Simulation summary

crystal & space group & system & functional & remark & substitution energy [eV] \\
\hline
orthorhombic ordered Mg₀.₅Zn₀.₅O & Pmc2₁ & P replacing O (next to 3 Mg and 1 Zn), sublattice concentration 1/16 & r²SCAN & - & 7.07 \\
orthorhombic SrNbNO₂ & Ima2 & Ge replacing N, sublattice concentration 1/6 & GGA-PBEsol & - & 5.17 \\
rhombohedral MoInF₆ & R-3 & W replacing Mo, sublattice concentration 1/4 & vdW-DF-C09 & doubtful: it includes the strain energy of another functional's geometry & 1.27 \\
monoclinic YRhBi₂ & C2/m & Au replacing Rh, sublattice concentration 1/8 & SOGGA & doubtful: it includes the strain energy of another functional's geometry & 0.55 \\
monoclinic Ba₂SiTe₄ & P2₁/m & La replacing Ba (site 2 of 2), sublattice concentration 1/8 & r²SCAN+SOC & - & 1.18 \\
Co2Al5 & P63/mmc & Ag substituting for Co (12-fold site), 1 in 8 & HSE06 & - & 1.82 \\
monoclinic BaSbAs₂ & C2/m & Bi replacing Sb, sublattice concentration 1/8 & rev-vdW-DF2 & doubtful: it includes the strain energy of another functional's geometry & 0.22 \\
monoclinic Zr₅C₃N₂ & C2/m & Mo replacing Zr (site 3 of 3), sublattice concentration 1/15 & MACE-MPA-0 (machine-learned potential) & - & 2.27 \\
KTl4Br5 & Immm & Se substituting for Br (site 1 of 3), 1 in 15 & HSE06 & doubtful: it includes the strain energy of another functional's geometry & 2.63 \\
monoclinic Mg₅La₂Y & C2/m & Zr replacing Y, sublattice concentration 1/4 & GGA-PBEsol & - & 0.69 \\
trigonal Na₃CrCl₆ & P-31c & Br replacing Cl, sublattice concentration 1/24 & r²SCAN+rVV10 & doubtful: it includes the strain energy of another functional's geometry & 0.44 \\
hexagonal-diamond Ge & P6₃/mmc & substitutional Cu impurity, sublattice concentration 1/48 & GGA-PBEsol & - & 1.29 \\
orthorhombic MnAl₆ & - & Ga replacing Mn, sublattice concentration 1/4 & GGA-PBEsol & - & 2.43 \\
rhombohedral Ge₂SiN₄ & R3m & Ga replacing Si (4-fold site), sublattice concentration 1/4 & GGA-PBEsol & - & 2.53 \\
orthorhombic CaMgGe & Pnma & As replacing Ge, sublattice concentration 1/8 & LDA & doubtful: it includes the strain energy of another functional's geometry & -0.72 \\
trigonal SrPt₂Si & P3₂12 & La replacing Sr, sublattice concentration 1/9 & LDA & doubtful: it includes the strain energy of another functional's geometry & -0.50 \\
monoclinic SnC₂O₄ & C2/c & P replacing C, sublattice concentration 1/12 & HSE06 & doubtful: it includes the strain energy of another functional's geometry & 0.26 \\
monoclinic Ta₂WMo₂Si₃ & C2/c & Hf replacing Ta, sublattice concentration 1/8 & MACE-MPA-0 (machine-learned potential) & - & -0.39 \\
trigonal Ni₂In₃ & P-3m1 & Re replacing Ni, sublattice concentration 1/12 & MS1 & doubtful: it includes the strain energy of another functional's geometry & 2.27 \\
orthorhombic Cu₄ZnAl₃ & Pmma & In replacing Al (site 1 of 3), sublattice concentration 1/12 & r²SCAN+SOC & doubtful & 0.95 \\
tetragonal Hg₂SnSiAs₄ & I-4 & Al replacing Hg (site 2 of 2), sublattice concentration 1/8 & r²SCAN & - & -0.29 \\
monoclinic Ti₆C₅F & C2/m & O replacing C (site 2 of 3), sublattice concentration 1/20 & SevenNet-l3i5 (machine-learned potential) & - & -3.36 \\
cubic SrAu₄Sn & F-43m & K replacing Sr, sublattice concentration 1/4 & MS-B86bl & doubtful & 2.01 \\
rhombohedral ordered CdS₀.₆Te₀.₄ & R3m & I replacing S (site 2 of 3), sublattice concentration 1/12 & HSE06 & doubtful & 1.09 \\
tetragonal GeSe₂ & I-42d & Sn replacing Ge, sublattice concentration 1/10 & r²SCAN & - & -0.19 \\
trigonal Pd₂Ge & P31m & Sb replacing Pd (11-fold site), sublattice concentration 1/18 & HSE06 & - & 2.26 \\
B2 CoFe & Pm-3m & Re substituting for Co, 1 in 16 & r²SCAN & - & 1.49 \\
HfTaB4 & P6/mmm & V substituting for Hf, 1 in 4 & GGA-PBEsol & - & 1.36 \\
tetragonal Pt₂Si & - & Pb replacing Pt, sublattice concentration 1/16 & mBEEF & doubtful: it includes the strain energy of another functional's geometry & 4.49 \\
cubic Hf₃VC₄ & Pm-3m & Zr replacing Hf, sublattice concentration 1/12 & LDA & doubtful: it includes the strain energy of another functional's geometry & 0.31 \\
monoclinic Cd₂HgS₃ & Cm & Se replacing S (site 2 of 6), sublattice concentration 1/18 & PET-OMat-S (machine-learned potential) & - & 0.04 \\
AlPO4 & Cmcm & Ge substituting for P, 1 in 8 & LDA & doubtful: it includes the strain energy of another functional's geometry & 5.25 \\